Simulation summary

formula & symmetry & method & result \\
\hline
orthorhombic Ca₂Mg₃Sn₄ & #64 & r2SCAN meta-GGA & plasma frequency 3.69 eV; rms Fermi velocity 4.90 ×10⁵ m/s; resistivity times mean free path 19.3 ×10⁻¹⁶ Ω m²; lowest plasma frequency 2.84 eV; highest plasma frequency 4.17 eV; resistivity times mean free path along best axis 16.1 ×10⁻¹⁶ Ω m² \\
La2TeI2 & R-3m & r2SCAN+rVV10 & mean Bader basin volume (La) 24.9 Å³; mean Bader basin volume (Te) 41.6 Å³; mean Bader basin volume (I) 50.4 Å³ \\